We ran PBE on WSiC₂ (space group P6₃mc, #186) and found that its formation energy is 0.3 eV/atom.
We ran MACE-MPA-0 (machine-learned potential) on barium silver sulfide (BaAg₂S₂) (space group P3̄m1, #164) and found that its formation energy is -0.9 eV/atom.
When eitelite Na₂MgC₂O₆ is calculated with PBE, the formation energy is -1.9 eV/atom.
When RuSeTe (space group Pmn2₁, #31) is calculated with rSCAN (remark: doubtful: it includes the strain energy of another functional's geometry), the formation energy is -0.4 eV/atom.
When BiSb₇Te₁₂ (space group R3m, #160) is calculated with PET-OMat-S+D3(BJ) (machine-learned potential), the formation energy is -0.1 eV/atom.
We ran PW91 on CuPt-ordered InGaP₂ (space group R3m, #160) (remark: doubtful: it includes the strain energy of another functional's geometry) and found that its formation energy is -0.3 eV/atom.
When magnesium zinc telluride (MgZnTe₂) (space group R3m, #160) is calculated with PBEsol, the formation energy is -0.6 eV/atom.
We ran LDA on scandium aluminum nitride (Sc₃Al₂N₅) (space group Immm, #71) (remark: doubtful: it includes the strain energy of another functional's geometry) and found that its formation energy is -2.0 eV/atom.
We ran r²SCAN on Ti₂CN (space group R3̄m, #166) (remark: doubtful: it includes the strain energy of another functional's geometry) and found that its formation energy is -1.5 eV/atom.
When Sr₂OS (space group R3̄m, #166) is calculated with SevenNet-0 (machine-learned potential), the formation energy is -2.3 eV/atom.
When gold sulfide (AuS) (space group P6₃mc, #186) is calculated with SevenNet-0 (machine-learned potential), the formation energy is 0.1 eV/atom.
When Nb₃BC (space group Pmc2₁, #26) is calculated with PET-OMAD-S (machine-learned potential), the formation energy is -0.5 eV/atom.